{"formula": "rutile VO2", "sg": "P42/mnm", "case": "-1.6% biaxial strain in the (100) plane", "xc": "PBEsol", "density of states within about 0.2 eV of the Fermi energy [states/eV per atom]": 0.527, "spin polarization near EF [%]": 68.19, "largest atomic spin magnetic moment [Bohr magnetons]": 0.961, "strain energy per atom [meV atom⁻¹]": 4.757, "average in-plane stress (tensile positive) [GPa]": -4.520}
{"formula": "Nb2WMoSi8", "sg": "Cmm2, orthorhombic", "xc": "PET-OMAD-S (machine-learned potential)", "remark": "without LO-TO splitting", "maximum zone-center phonon frequency (no LO-TO splitting) [cm^-1]": 385}
{"formula": "Sr2HfZrO6", "sg": "P4/mmm, tetragonal", "xc": "HSE03", "calculated VBM–CBM gap [eV]": 4.8}
{"formula": "GeSi4C5", "sg": "I-4m2, tetragonal", "case": "(001) biaxial strain, ε = +1.6%", "xc": "r2SCAN", "calculated minimum direct band gap [eV]": 1.835}
{"formula": "Cs2FI", "sg": "R-3m, rhombohedral", "case": "under 4.5 GPa", "xc": "PBE0@PBE", "calculated minimum direct band gap [eV]": 5.508}
{"formula": "Mo6PtAl", "sg": "Pm-3, cubic", "xc": "vdW-DF2", "remark": "doubtful", "density of states within about 0.2 eV of the Fermi energy [states/eV per atom]": 0.666}
{"formula": "AuGaTe2", "sg": "R3m, rhombohedral", "xc": "r2SCAN", "density of states within about 0.2 eV of the Fermi energy [states/eV per atom]": 0.250}
{"formula": "fluorite-type PtGa2", "xc": "PBE", "elastic constant C44 [GPa]": 27.70}
{"formula": "Ta2WCN2", "sg": "Amm2, orthorhombic", "xc": "PET-MAD-S 1.6 (machine-learned potential)", "enthalpy of formation [eV atom⁻¹]": -0.8}
{"formula": "SrAl2TiO6", "sg": "P4/mmm, tetragonal", "xc": "PBE", "compression modulus [GPa]": 184}
{"formula": "TaHf3Si3Ge", "sg": "Pm, monoclinic", "xc": "vdW-DF-cx", "remark": "doubtful: the cells may differ in a second way, such as a distortion that only some of them made, so their differences needn't come from the stated change", "enthalpy of formation [eV atom⁻¹]": -0.7}
{"formula": "InAlO3", "sg": "R32, rhombohedral", "case": "under uniaxial strain of +1.5% in the [1-100] direction", "xc": "HSE06@PBE", "calculated VBM–CBM gap [eV]": 4.1}